When Zr2Ni (I4/mcm) is measured, the C11 is 154.77 GPa (single crystal, 293 K), the C12 is 134 GPa (CuAl2 (C16) type), the C13 is 85.7 GPa (single crystal, 293 K), the C33 is 147 GPa (CuAl2 (C16) type), the C44 is 24 GPa (CuAl2 (C16) type) and the C66 is 9.66 GPa (single crystal, 293 K). PBE0 gives C16 Zr2Ni (remark: from a calculation that gave no moduli) an elastic stiffness constant C11 of 156 GPa, an elastic stiffness constant C12 of 167 GPa, an elastic stiffness constant C13 of 77.6 GPa, an elastic stiffness constant C33 of 163 GPa, an elastic stiffness constant C44 of 18.5 GPa and an elastic stiffness constant C66 of 4.8 GPa.
r2SCAN0 predicts that Re3B [Cmcm] (remark: from a calculation that gave no moduli) has an elastic stiffness constant C11 of 660 GPa, an elastic stiffness constant C12 of 310 GPa, an elastic stiffness constant C13 of 332 GPa, an elastic stiffness constant C33 of 638 GPa, an elastic stiffness constant C44 of -31.6 GPa and an elastic stiffness constant C66 of 264 GPa.